Simulation summary

Crystal & Symmetry & Theory & Remark & Result & expt. \\
\hline
LiNiZnGe & F-43m, no. 216 & phonons alone in r2SCAN, at 300 K & - & electron λ$_{mfp}$ (300 K, r2SCAN) 10.1 nm & - \\
CaGeP$_2$ & I-42d, no. 122 & DFT (r2SCAN) & - & average volume per atom 23.1 Å^3/atom & - \\
ordered LiAlTe$_{1.5}$Se$_{0.5}$ & C2, no. 5 & hybrid DFT (HSE06) & - & calculated bandgap 3.13 eV & - \\
Sc3CS2 & R-3m & phonons alone in PBEsol, at 300 K & - & electronic mean free path ℓ at room temperature 7.1 nm & - \\
InO(OH) & Pmn2$_1$, no. 31 & r2SCAN+rVV10, at 0 K, by one route & - & spontaneous polarisation 13.8 μC/cm² & - \\
CsPt$_2$S$_3$ & R-3m, no. 166 & hybrid DFT (HSE06) & - & calculated bandgap 2.18 eV & - \\
NaCu$_4$P$_2$ & R-3m, no. 166 & DFT (r2SCAN) & - & average volume per atom 15.0 Å^3/atom & - \\
Lu$_2$ZnS$_4$ & Pnma, no. 62 & DFT (r2SCAN) & - & electronic dielectric constant 5.63; frequency of the softest optical mode at the Brillouin-zone center 42 1/cm; highest phonon frequency at Γ with the non-analytical term correction 375 1/cm & - \\
RbMoO$_3$F & P2$_1$, no. 4 & DFT (r2SCAN) & - & average volume per atom 16.6 Å^3/atom & - \\
KBaP & Pnma & r2SCAN+rVV10 & - & formation energy from the elements -0.87 eV/atom & - \\
ordered Hf$_{0.5}$Ti$_{0.5}$O$_2$ & Cmm2, no. 35 & DFT (r2SCAN) & - & crystal density 6.93 g cm⁻³; decomposition energy ΔE$_d$ (compound minus competing phases) 54 meV per atom; atomisation energy per atom 7.24 eV/atom & Hf0.5Ti0.5O2 (Pbcn): density = 7.21 g/cm³ \\
Y$_3$Sb$_5$O$_{12}$ & I-43m, no. 217 & DFT (r2SCAN) & - & average volume per atom 15.7 Å^3/atom & - \\
Zr2B2C & R-3m & PBEsol, Reuss's bound at 300 K & - & PBEsol Reuss bulk modulus K$_R$ at room temperature 233.2 GPa & - \\
OsBeGe & I4mm & DFT (r2SCAN) & - & average volume per atom 12.1 Å^3/atom & - \\
rock-salt PbSe & Fm-3m & r2SCAN with spin-orbit coupling & - & E$_{inv}$ (r2SCAN, negative for inverted bands) 0.05 eV & - \\
CrB-type NbB & Cmcm & DFT (r2SCAN) & - & r2SCAN electron-phonon resistivity at room temperature in the lowest-resistivity direction 8.37 micro-ohm cm; r2SCAN electrical resistivity anisotropy ratio (max/min) 1.53; r2SCAN electron-phonon resistivity at 77 K in the Ziman approximation 0.62 micro-ohm cm; phonon-limited temperature coefficient of resistivity α (r2SCAN, 300 K) 0.46 % per K; Drude relaxation time at room temperature (r2SCAN) 21.0 fs; r2SCAN plasma frequency 4.90 eV & - \\
Ga(NH$_2$)F$_2$ & Cmcm, no. 63 & r2SCAN+rVV10 & - & calculated bandgap 4.95 eV & - \\
Bi$_3$O$_2$SCl$_3$ & P4mm, no. 99 & r2SCAN+rVV10 & - & electron density-of-states effective mass 1.04 m0; smallest principal value of the conduction-band effective mass tensor 0.19 m0; largest principal value of the conduction-band effective mass tensor 40.18 m0; interband spacing to the next-higher band at the electron band edge 0.38 eV; m*$_{DOS}$,h 0.94 m0; effective hole mass m$_h$* along the direction of smallest mass 0.13 m0 & - \\
Y$_2$HgH$_2$ & I4/mmm, no. 139 & DFT (r2SCAN) & - & ρ$_{el}$-ph (T = 300 K, lowest-resistivity direction) 25.13 micro-ohm cm & - \\
Y5HfCu6Si6 & P-31m & r2SCAN, for the best-conducting or the mean polarisation & above a zero of ε1 at 0.69 eV that is too damped to count & lowest plasmon resonance energy (max-conductivity or avg. polarization) 15.32 eV & - \\
BiPtI & P4/nmm & r2SCAN+D4 & - & crystal density 10.26 g cm⁻³; decomposition energy ΔE$_d$ (compound minus competing phases) 88 meV per atom; Fermi-level density of states 0.29 per eV per atom & - \\
Ti$_3$InH & P6$_3$/mmc, no. 194 & DFT-PBEsol & - & total magnetic moment per atom 0.00 μB per atom & - \\
CaRh$_3$B$_2$ & P6/mmm, no. 191 & anisotropic Eliashberg theory in PBEsol & - & critical temperature within the anisotropic Migdal–Eliashberg formalism 0.0 K & - \\
BaIr$_2$P$_2$ & P3$_1$21, no. 152 & evGW0 from r2SCAN & - & lowest direct quasiparticle bandgap at the evGW₀ level 0.35 eV & - \\